r²SCAN run on Al (fcc) sigma-7 (321)[1̄11] symmetric tilt grain boundary with Cd solute, one segregated atom for every 1.19 nm² of boundary (remark: not checked against measurements) finished: ΔE_seg,FS from substitutional bulk Al, minimum-energy site on either fracture surface, negative if bound = -0.84 eV
r²SCAN run on Mg at the coincidence interface of Al(111) with Ti-terminated TiN(111), one solute atom per 0.90 nm², matched at 13:12 surface cells, rotated by 16.1°, TiN strained by -1.7% and -1.7% (remark: not checked against measurements; an idealized interface, with no sites tried inside the TiN; the fracture surfaces are metastable; the conductor would break within itself first) finished: surface segregation energy, substitutional solute in bulk Al to the TiN fracture surface, negative if bound = -0.45 eV